Computed values

PBEsol gives a large island, one atomic layer thick, on the (110) facet of Cu (Fm-3m) (unreconstructed, Wulff construction at 0 K using steps along [1-10], [1-12] and [001]) (remark: the same calculation in r2SCAN+rVV10 missed its lab check; not converged with the slab's thickness or the k-mesh; sensitive to numerical error, as the lowest step costs so little) a greatest island width divided by narrowest island width of 26.66, a fraction of the island perimeter made up of steps along [1-10] of 96 %, a fraction of the island perimeter made up of steps along [1-12] of 0.0 % and a fraction of the island perimeter made up of steps along [001] of 4 %.
RPBE on rescaled PBEsol geometries predicts that a large island, one atomic layer thick, on the (100) facet of Al (Fm-3m) (reconstruction neglected, 2D equilibrium crystal shape at 0 K from ledges along [010] and [011]) (remark: the same calculation in r2SCAN+rVV10 missed its lab check; not converged with the slab's thickness or the k-mesh) has a greatest island width divided by narrowest island width of 1.41, a fraction of the island perimeter made up of steps along [010] of 0.0 % and a fraction of the island perimeter made up of steps along [011] of 100 %.